Q: What does RPBE//rev-vdW-DF2 give for RuO adsorbed on Ru(0001) with an Zn precoverage of 13.8 nm⁻² (1.02 nm² cell) (remark: the same calculation in rev-vdW-DF2 missed its lab check on clean surfaces)?
A: The formation energy w.r.t. Ru(s) + H₂O(g) + H₂(g) is 0.34 eV and the E_ads − E_ads(clean surface), positive if weaker is -0.87 eV.

Task: estimate the HSE06 (relaxed in HSE06) result for fluorine interstitial (F_i) in low-density amorphous InGaZnO₄, density 5.53 g/cc (mean over sites, Fermi level at the conduction band minimum, against ½F2) (remark: a learned potential made the glass; not checked against measurements).
Answer: formation energy at charge -1 -3.41 eV

Q: What does RPBE//rev-vdW-DF2 give for BHI adsorbed on the Mo (321) facet (remark: the same calculation in rev-vdW-DF2 missed its lab check)?
A: The formation energy E_f with respect to gaseous BH₃, HI and H₂ is -2.28 eV.